Computed values

We ran r2SCAN on a single H2O inserted as an intact molecule or an OH pair into a low-density (4.75 g/cm³) a-InGaZnO4 model (at a site beside a void where it rests at charge 0 as two hydroxyls, with O bonded to Zn at 2.00 Å, In at 2.30 Å, In at 2.51 Å, and O bonded to Zn at 2.01 Å, In at 2.19 Å) (remark: a learned potential made the glass; not checked against measurements, and a related check on crystals missed; one site in one model) and found that its energy of the dissociated state (two OH groups) relative to the molecular state is -0.20 eV.